{"compound": "elementary step cyclo[CCHCH(O)CHCH]* → cyclo[CCCH(O)CHCH]* + H* on the Ru(10-11) surface", "method": "harmonic transition-state theory on rev-vdW-DF2", "remark": "this method missed its lab check on barriers", "log10(kf/s⁻¹) at 200 °C": 4.7, "log10(kf/s⁻¹) at 300 °C": 6.2, "log10(kf/s⁻¹) at 400 °C": 7.3, "log10(k_rev/s⁻¹) at 300 °C, per site at unit coverages": 7.7}
{"compound": "Cl-transfer step from adsorbed SiCl2 to the Mo(111) surface, SiCl2* → SiCl* + Cl*", "method": "harmonic transition-state theory on rev-vdW-DF2", "remark": "this method missed its lab check on barriers; further bonds break past the saddle", "log10(kf/s⁻¹) at 200 °C": 12.1, "log10(kf/s⁻¹) at 300 °C": 12.2, "log10(kf/s⁻¹) at 400 °C": 12.3, "log10(k_rev/s⁻¹) at 300 °C, per site at unit coverages": 0.7, "log10 γ at 300 °C, γ = reaction probability per gas-surface collision": 0.0}